Computed values

[r²SCAN with half a core hole] amorphous indium gallium zinc oxide with an atomic ratio of In:Ga:Zn = 2:2:1, O atom (of a hydroxyl; neighbours Ga at 1.87 Å (which has 4 O), Ga at 2.05 Å (5 O); H at 0.997 Å; 1.0 Å from the defect) at interstitial H (charge +1; as a hydroxyl; nearest metals Ga at 2.2 Å, Ga at 2.5 Å, Ga at 2.7 Å, In at 2.8 Å and Ga at 3.3 Å) (remark: such values missed their lab check; a learned potential made the glass): oxygen K-edge absorption threshold shift ΔE relative to the same atom in the absence of the defect = 1.70 eV, ΔE_centroid (O K-edge XAS, relative to the same atom without the defect) = 1.35 eV
[DFT-r2SCAN] beta-trisilicon tetranitride, complex formed by the H interstitial and Ti incorporated on the Si sublattice (Hᵢ–Ti_{Si}), N↑ − N↓ equivalent to 0 μB at q = -1 and 1 μB at q = -2 (remark: such values missed their lab check): emission FWHM at 0 K for hole capture in charge state -2 = 0.55 eV
[r²SCAN+rVV10] amorphous phase of LaAlO₃, reaction Al-O + H2O → Al-OH + H-O of one molecule with one Al-O bond, single representative site, bond length 1.73 Å, nearest neighbors 4 O for the attacked Al and 2 Al and 2 La for the leaving O, whose other bonds lie at 84°, 118° and 131° to the breaking bond (remark: barely checked against measurements; a learned potential made the glass; other bonds change too; probably about 0.2 eV too low, to judge by coupled cluster on molecules; the search is unsure in glasses with a metal; includes the molecule's move from another atom, where it may react more easily; the attacked bond doesn't fully break): Ea (from the molecule's lowest state next to the bond) = 1.47 eV
[ωB97X-D3(BJ)] the product complex of the gas-phase protolysis MoF6 + CH3C(O)OH → Mo(CH3C(O)O)F5 + HF, singlet: r_H–F (bond formed during the reaction) = 0.94 Å, Mayer bond order (MBO) of the H–F bond created during the reaction = 0.94
[HSE06 on r²SCAN geometries] a-In-Zn-O (cation ratio In:Zn = 1:3), O atom (bonded to 2 In and 2 Zn; 3.64 Å from the defect) at interstitial H (charge -1; as a hydroxyl; nearest metals In at 2.4 Å, In at 2.5 Å, Zn at 2.6 Å, Zn at 2.8 Å and In at 3.0 Å) (remark: such values missed their lab check; a learned potential made the glass; it may ionize in a larger cell; metals trap two of the electrons, and in HSE06 such forms are almost never as stable as charge +1): ¹⁷O quadrupole coupling C_Q (eQV_zz/h) = 3.76 MHz
[one-shot HSE06 on r²SCAN+rVV10 orbitals and geometries] freestanding (001)-oriented rutile TiO₂ (P42/mnm) film 10 cation layers thick, 2×2 cell of 84 Å² with 4 (O → 2 F) exchanges per face (remark: not checked against measurements; these methods wrongly put other TiO2 phases below rutile): ΔE vs. bulk rutile (P42/mnm) and free HF, H₂O, 0 K = -63.2 meV per cation
[DFT-r2SCAN] a-In-Ga-O (cation ratio In:Ga = 2:1), O atom (bonded to 2 In and 2 Ga at 1.84 to 2.52 Å), melt-quench model no. 8, without defects (remark: such values missed their lab check; a learned potential made the glass): ¹⁷O quadrupole coupling C_Q (eQV_zz/h) = -3.92 MHz, quadrupole asymmetry parameter η = 0.70
[DFT-r2SCAN] Al7BN8 (Cm), vanadium (V, which isn't a vacancy) on B's site, an ordered alloy: unpaired electron count at charge +2 = 0.0, unpaired electron count at charge +1 = 1, unpaired electron count at charge 0 = 2, unpaired electron count at charge -1 = 3, V site-projected magnetic moment inside the PAW augmentation sphere, defect charge +1 = 0.97 Bohr magnetons, V site-projected magnetic moment inside the PAW augmentation sphere, defect charge 0 = 1.81 Bohr magnetons
[DFT-r2SCAN] CoSi2 (Fm-3m), dissolved Ca, rich limits set by the pure elements or spontaneous vacancies, ignoring other compounds (remark: this method missed its lab check; this route is in doubt): Q (V_Si mechanism, equilibrium, Co-rich, from the most stable site) = 1.93 eV, Q (V_Si mechanism, equilibrium, Si-rich, from the most stable site) = 2.55 eV
[DFT-HSE06] silicon vacancy (V_Si) in the vicinity of the Si(001)-Si₄O₅N₂ interface, d = 3.4 Å into Si from interface 1, 4 bonded Si neighbours (remark: one site in one model; a broken-symmetry spin state): net spin moment, q = 0 = 0.00 Bohr magnetons, d_min(Si–Si) across the vacancy, q = 0 = 2.79 Å, maximum Hirshfeld spin moment on a single atom (Si), charge state 0 = 0.49 Bohr magnetons
[RPBE on r²SCAN geometries] iridium monosilicide (Pnma, no. 62), Mg diffusion by exchange with a vacancy, substitutional on the Si site, paired with a Si vacancy, b < a < c setting, chemical potentials limited by the elemental phases or spontaneous vacancy formation, competing compounds neglected (remark: the same calculation in r2SCAN missed its lab check; an upper bound; diffusion in real samples may be far faster): diffusion activation energy at the equilibrium vacancy concentration under Ir-rich conditions = 2.81 eV, diffusion activation energy at the equilibrium vacancy concentration under Si-rich conditions = 4.13 eV
[PBEsol on HSE06 geometries] wurtzite aluminium nitride, Sr incorporated on the Al sublattice (Sr_{Al}), charge +2, spin 3/2, about Cs symmetry, nucleus: N with 3 Al at 1.90 to 1.94 Å and 1 Sr at 2.30 Å, with the most spin, mean of 3 alike (remark: the ground state is unsure): ¹⁴N isotropic hyperfine coupling constant = 5.32 MHz, axial part b of the ¹⁴N hyperfine interaction (A∥ = a_iso + 2b) = 8.83 MHz, ¹⁴N nuclear quadrupole coupling constant = 3.42 MHz, N↑ − N↓ in the atom's Voronoi cell = 0.570 electrons
[RPBE] S solute diffusion along the fcc-Cu Σ7 (321)/[1̄11] symmetric tilt GB (remark: the same calculation in r2SCAN missed its lab check): [1̄11] diffusion activation energy, migration plus any defect formation = 1.04 eV, [14̄5] diffusion activation energy, migration plus any defect formation = 1.04 eV
[HSE06 on r²SCAN geometries] a-Ga-Zn-O (cation ratio Ga:Zn = 1:1), Ga atom (bonded to 4 O at 1.81 to 1.90 Å) (the 3rd highest in coupling of 3 such), melt-quench model no. 3, without defects (remark: such values missed their lab check; a learned potential made the glass): NQCC C_Q for Ga-71 = 15.9 MHz
[r²SCAN on HSE06 geometries] ZrSiO4 (I41/amd), P on Si's site next to a vacancy of O, charge 0, spin 1/2, about Cs symmetry, nucleus: P with 3 O at 1.60 to 1.63 Å, part of the defect, 3.08 Å from the atom with the most spin: N↑ − N↓ in the atom's Voronoi cell = 0.105 electrons
[DFT-HSE06] 3C-SiC (F-43m), Co on Si's site, 3C polytype, charge -2, spin 3/2, about Td symmetry, nucleus: C with 4 Si at 1.87 to 1.90 Å, 4.77 Å from the atom with the most spin, mean of 12 alike: smallest-magnitude principal value of the ¹³C hyperfine tensor = 2.50 MHz, ¹³C hyperfine tensor eigenvalue with the second-largest absolute value = 2.54 MHz, largest-magnitude principal component of the carbon-13 HFC tensor = 3.63 MHz, core polarisation term of the ¹³C isotropic HFCC = -0.19 MHz
[HSE06 on r²SCAN geometries] amorphous In-Ga-Zn oxide (In:Ga:Zn = 2:1:3), In atom (neighbours O at 2.10, 2.11, 2.15, 2.29 and 2.42 Å; H at 1.90 Å; nearest metal In at 3.15 Å; 1.9 Å from the defect) at an O vacancy holding two H (charge 0; as two H on metals; the missing O was bonded to 2 In and 2 Zn; nearest metals In at 2.2 Å, In at 2.2 Å, Zn at 2.4 Å, Zn at 3.1 Å and Zn at 3.1 Å) (remark: such values missed their lab check, which had only other elements; a learned potential made the glass; the sign means little, as η is near 1): nuclear quadrupole interaction constant C_Q(¹¹⁵In) = 141 MHz, quadrupole asymmetry parameter η = 0.99
[DFT-HSE06] Fe substituting for Ga, with H added, near the a-HfO₂/a-InGaZnO₄ interface, 2.9 Å deep in a-InGaZnO₄, measured from interface 1 (remark: one site in one model; this method missed its lab check): A_iso(57Fe) of the atom with the highest spin population, q = +2 = -18.7 MHz
[DFT-HSE06] interstitial carbon close to the interface of nitridated SiO₂ on the polar faces of 4H-SiC, 5.6 Å into the amorphous SiO2 from interface 2, the C face, (000-1), of 4H-SiC against nitrided SiO2, bonded to 2 O + 1 Si at charge +2, bonded to 1 O + 2 Si at charge -2 (remark: one site in one model; includes a wider rearrangement of the stack; its rebonding leaves an atom further out short of a bond; involves a charge that breaks a bond of the interface's own; the defect moves or rebonds away from this site; not converged with the cell's size; this method missed its lab check): thermodynamic transition level ε(0/-1) relative to the 4H-SiC valence band maximum = 2.67 eV, EC − E(0/-1) for 4H-SiC = 0.46 eV, Et − Ev (0/-1), a-SiO₂ = 4.99 eV, CTL (0/-1) depth below the a-SiO₂ CBM = 2.48 eV, thermodynamic transition level ε(-1/-2) relative to the 4H-SiC valence band maximum = 2.87 eV, EC − E(-1/-2) for 4H-SiC = 0.27 eV
[r²SCAN+rVV10//rev-vdW-DF2] reaction Ta(N(CH3)2)4(NH3)* → Ta(HN(CH3)2)(N(CH3)2)3(NH2)* on N-terminated ε-TaN(10-11) (remark: the same calculation in rev-vdW-DF2 missed its lab check; a reactant or product has no intact minimum; further bonds break past the saddle): reaction barrier measured from the adsorbed reactant = 0.76 eV
[DFT-HSE06] m-zirconium(IV) oxide, complex formed by Ta incorporated on the Zr sublattice and Sr incorporated on the Zr sublattice (Ta_{Zr}–Sr_{Zr}), charge 0, spin 1/2, about C1 symmetry, nucleus: O with 1 O at 2.09 Å and 4 Zr at 2.22 to 2.47 Å, 2.09 Å from the atom with the most spin (remark: this charge is never the stable one): integrated p spin density inside the atomic PAW sphere = 0.369 electrons
[DFT-r2SCAN] a-In-Ga-O (cation ratio In:Ga = 1:1), Ga atom (bonded to 4 O; 3.96 Å from the defect) at an O vacancy (charge 0; the missing O was bonded to 1 In and 2 Ga; nearest metals In at 1.5 Å, Ga at 1.8 Å, Ga at 2.5 Å, Ga at 3.0 Å and Ga at 3.6 Å) (remark: such values missed their lab check; a learned potential made the glass): NQCC C_Q for Ga-71 = -9.4 MHz, quadrupole asymmetry parameter η = 0.86
[r²SCAN+rVV10] bilayer of α-In2Se3-type Al2Se3 (fourfold side down) midway between AbBcA BaAcB and AbBcA CbBaC stacking, registry given bottom first, anions in caps (remark: not checked against measurements; rough, as the gap is nearly or fully closed): energy relative to the AbBcA BaAcB stacking = 14.47 meV per unit cell, distance from the top atomic plane of the lower layer to the bottom atomic plane of the upper layer = 3.472 Å, electrostatic potential difference (vacuum above minus vacuum below) = -3817.7 mV
[r²SCAN+rVV10] ZnO(0001) (wurtzite, hydroxylated, 5.6 bridging OH/nm²), C atom (bonded to 2 H, C and S) of intact adsorbed EtSH, adsorption density 0.92 nm⁻² (remark: the slab has an unscreened polarization field; at best metastable, as a reacted form is lower; a bond of the surface opens): C–H bond length = 1.09 Å, length of the C–C bond = 1.51 Å, C–S bond length = 1.83 Å, perpendicular height above the outermost heavy atom of the adsorbate-free substrate = 1.9 Å